DFT results

| crystal | symmetry | functional | net moment [μB/atom] |
|---|---|---|---|
| tetragonal BaCa3Ti4O12 | I4mm, tetragonal | r²SCAN+rVV10 | 0.00 |